First-principles data

We ran GW (G0W0@r2SCAN) on wolframite TaInO4 (start: r²SCAN) and found that its calculated band-gap energy is 5.74 eV. When HfVO5 (P2/c) is calculated with r2SCAN+U, the calculated band-gap energy is 0.80 eV. We ran r2SCAN on Hf3KN4 (R-3m) and found that its D_calc is 9.87 g/cm^3, its cohesion energy is 6.55 eV per atom and its electronic density of states at the Fermi level N(E_F) is 0.15 per eV per atom. We ran r2SCAN on the (0001) face of NbYN2 (P6_3/mmc) and found that its E_surf is 2.68 J/m2. When the (100) face of ordered Na0.75Li0.25BaTeF (P-42m) is calculated with r2SCAN+rVV10, the E_surf is 0.68 J/m2. When ordered Mg0.8Zn0.2O (I4/m) is calculated with HSE06, the calculated lowest direct bandgap is 5.73 eV, the D_calc is 4.30 g/cm^3 and the energy relative to competing phases is 23 meV/atom. We ran HSE06 on CdPmF5 (P-1) (remark: 4f levels left out) and found that its calculated band-gap energy is 6.17 eV. We ran vdW-DF-cx on PbKOF (F-43m) and found that its D_calc is 6.18 g/cm^3 and its energy relative to competing phases is 105 meV/atom.